Within rev-vdW-DF2//r2SCAN+rVV10, the reaction CH3* + H* → CH4(g) (recombinative desorption) at two neighbouring top atoms (Ga-CH3 and Ga-H) on (0001)-oriented GaN with an otherwise H-terminated surface and one Si in place of the nearest top atom of the same kind that is not bound to the reacting site (H on 3 of every 4 surface atoms, 1.05 nm² slab cell) (remark: not checked against measurements; its electronic state is in doubt) is found to have a reaction energy to the separated products of 1.77 eV.
Within RPBE//rev-vdW-DF2, the splitting of adsorbed SiI₃OH into adsorbed SiI₂OH and one iodine adatom on the silicon-terminated (10-11) plane of hexagonal MoSi₂ (remark: not checked against measurements; the surface itself rearranges) is found to have a surface reaction energy ΔE, each adsorbate in its own cell of -0.91 eV.
The reaction Si-CH3 + H2O → Si-OH + CH4 of one molecule with one Si-CH3 bond in organosilicate glass (SiCOH) with one methyl group to three Si (modelled as Si30C10O55H30) (mean over 3 typical bonds) was studied in r2SCAN on r2SCAN+rVV10 geometries (remark: the same calculation in r2SCAN+rVV10 missed its lab check on reaction energies; the glass is a bond-switching model), where its energy of reaction (referenced to the free gas and pristine glass, with the byproduct desorbed to the gas phase, negative when favorable) equals -1.21 eV.
Within HSE06-D3(BJ)//r2SCAN+rVV10, the reaction O-H* + MoCl5 → O-MoCl4* + HCl at a full inhibitor layer of butanethiol (bound by BuSH + OH* → C4H9S* + H2O; 3.1 per nm²) on a-Ta₂O₅ (4.7 OH/nm²) (surface cell area 1.27 nm²) (remark: not checked against measurements; one patch of a glass that a learned potential made; other bonds change too; the reference layer relaxed to a lower form; the slab has a lower form) is found to have a reaction energy with the products still adsorbed, referenced to the separated reactants of -0.98 eV and a ΔE_rxn (separated reactants → separated products) of -0.85 eV.
Within r2SCAN+rVV10//rev-vdW-DF2, the reaction cyclo[CH2CH2CH2CH2CH2CH]* → cyclo[CH2CH2CH2CH2CHCH]* + H* on Si-terminated TiSi(210) (axes b < c < a) (remark: not checked against measurements) is found to have a surface reaction energy ΔE, each adsorbate in its own cell of 0.32 eV.
Within r2SCAN+rVV10//rev-vdW-DF2, the reaction SiFI2* → SiFI* + I* on Ru/Si-terminated CsCl-type RuSi(110) (remark: not checked against measurements) is found to have a surface reaction energy ΔE, each adsorbate in its own cell of 0.09 eV.
the reaction Cu(hfac)2* → Cu(CF3C(O)CC(CF3)O)(hfac)* + H* on Al-terminated θ-CuAl2(001) (hfac: hexafluoroacetylacetonate) was studied in optB88-vdW//rev-vdW-DF2 (remark: this method puts whole depositions too far uphill), where its surface reaction energy ΔE, each adsorbate in its own cell equals 0.61 eV.
The etch step (*Ge)2(*SiH)GeH + H(g) → (*Ge)(*SiH)GeH2 + *Ge• (H• breaking the Ge-Ge back bond) on 2×1-reconstructed Si₀.₅Ge₀.₅(100) surface, one H per dimer atom (1.22 nm² supercell) was studied in HSE06-D3(BJ)//r2SCAN+rVV10 with a CCSD(T) cluster correction (remark: not checked against measurements; one random arrangement of the alloy), where its reaction energy from the separated reactants to the product equals -0.97 eV.
the bond scission of adsorbed CHNH₂ that gives NH₂* and CH* on the Si-terminated (10-12) surface of NbSi₂ was studied in rev-vdW-DF2 (remark: not checked against measurements; the surface itself rearranges), where its surface reaction energy ΔE, each adsorbate in its own cell equals -1.33 eV.
Within r2SCAN+rVV10, the reaction SiMe3(NMe2) → C5H14NSi* + H* (by C-H scission, on the surface's metal atoms; SiMe3(NMe2) = (dimethylamino)trimethylsilane) on bare TiN(100) (1.16 nm² cell) (remark: not checked against measurements) is found to have a reaction energy with the products still adsorbed, referenced to the separated reactants of -1.00 eV.
Within optB88-vdW//rev-vdW-DF2, the reaction Co(tmeda)Cl2* + SiI3* → Co(tmeda)Cl* + SiClI3* on Co/Si-terminated CoSi(100) (tmeda: tetramethylethylenediamine) (remark: this method puts whole depositions too far uphill; an adsorbate has partly split) is found to have a surface reaction energy ΔE, each adsorbate in its own cell of 0.40 eV.
Within rev-vdW-DF2, the reaction CHCCHCHCHC* → CCHCHCHC* + CH* on Ir(111) (remark: not checked against measurements) is found to have a surface reaction energy ΔE, each adsorbate in its own cell of -0.52 eV.
The reaction C3H9OSi* + H* → C3H10OSi at a full inhibitor layer of (dimethylamino)trimethylsilane (bound by SiMe3(NMe2) + H* → SiC3H9* + C2H7N; 2.7 per nm²) on amorphous MoO₃, OH coverage 4.1 nm⁻² (native MoOx model) (surface cell area 1.46 nm²) was studied in rev-vdW-DF2//r2SCAN+rVV10 (remark: r2SCAN+rVV10 missed its lab check on layers' densities and losses; one patch of a glass that a learned potential made), where its energy change of reaction, with the products still adsorbed equals 0.47 eV, its reaction energy to the separated products equals 0.92 eV and its byproduct desorption energy, E_des equals 0.45 eV.
The reaction [C6H4N3]* + Ru(EtCp)2 → EtCp* + [C6H4N3]Ru(EtCp) (Ru(EtCp)2 = bis(ethylcyclopentadienyl)ruthenium) at a full inhibitor layer of benzotriazole (bound by benzotriazole + OH* → C6H4N3* + H2O; 2.1 per nm²) on a-SiO₂ (4.1 OH/nm²) (surface cell area 1.45 nm²) was studied in HSE06-D3(BJ)//r2SCAN+rVV10 (remark: not checked against measurements; one patch of a glass that a learned potential made; the slab has a lower form), where its ΔE_rxn (separated reactants → separated products) equals 2.87 eV.
the reaction SiH3Br* → SiH3* + Br* on Mo(110) was studied in optB88-vdW//rev-vdW-DF2 (remark: not checked against measurements), where its surface reaction energy ΔE, each adsorbate in its own cell equals -1.22 eV.
Within rev-vdW-DF2, the elementary step CNC(CH2)NC* + * → CH2CNC* + CN* on Co(0001) (remark: not checked against measurements) is found to have a surface reaction energy ΔE, each adsorbate in its own cell of 0.28 eV.